[LDA] trigonal MgBeSe2 (space group No. 156): conduction-band effective mass = 0.21 m₀
[PBEsol] hexagonal Rh3Cu (space group No. 187): ρ0λ averaged over transport directions = 5.239 10⁻¹⁶ Ω m², (ρλ)_ab = 5.127 10⁻¹⁶ Ω m², ρλ product along [001] = 5.477 10⁻¹⁶ Ω m², Poisson's ratio (Hill) = 0.318, polycrystalline P-wave velocity = 5.794 km/s, transverse acoustic velocity vT in polycrystalline form = 2.991 km/s
[PBE] trigonal WAlN2 (space group No. 156) (remark: doubtful: it includes the strain energy of another functional's geometry): formation energy from the elements = -0.67 eV per atom
[PET-OMAD-S (machine-learned potential)] PtCu2 (space group Fd-3m) (remark: without LO-TO splitting): top zone-centre optical mode = 394 cm^-1